{"formula": "RuRhZnSn(110) slab", "sg": "F-43m, cubic", "case": "thickness t = 8.7 Å", "xc": "DFT-PBEsol", "surface energy γ [J/m^2]": 1.80}
{"formula": "Hf5AlPb2", "sg": "I4/mcm", "xc": "HSE03", "theoretical band-gap energy [eV]": 0.00}
{"formula": "GaGeSb", "sg": "R-3m, rhombohedral", "case": "neutral H interstitial defect, 24-atom supercell, referenced to the pure elements", "xc": "PET-OMat-S (machine-learned potential)", "energy of formation [eV]": 0.98}
{"formula": "Rb2KRhCl6", "sg": "P-3m1, trigonal", "case": "neutral Cl vacancy, 30 atoms/cell", "xc": "PBEsol+DMFT", "largest paramagnetic-state d-shell local moment at long times [μ_B]": 0.899, "largest equal-time local magnetic moment of any d shell [μ_B]": 1.227}
{"formula": "Sr3NiAu", "sg": "C2/m, monoclinic", "xc": "BEEF-vdW", "remark": "doubtful: it includes the strain energy of another functional's geometry", "heat of formation [eV/atom]": -0.34}
{"formula": "Sc2Pd5Al", "sg": "Pbam, orthorhombic", "case": "Cd-on-Pd substitution (next to 2 Al, 7 Pd and 4 Sc), 1 out of 20", "xc": "MACE-MPA-0 (machine-learned potential)", "ΔE_sub [eV]": 1.71}
{"formula": "Sr2RuAgO6", "sg": "R3, rhombohedral", "case": "Cs-on-Sr substitution (6-fold site), 1 out of 8", "xc": "DFT-PBEsol", "lattice parameter a [angstrom]": 5.769, "unit cell dimension c [angstrom]": 13.89, "avg. dopant–NN distance (6 neighbors) [angstrom]": 2.891, "per-atom volume change ΔV/V_0 [%]": 1.890}
{"formula": "carborundum", "sg": "P3m1, trigonal", "xc": "DFT-PBEsol", "optical transition energy (median) [eV]": 7.185}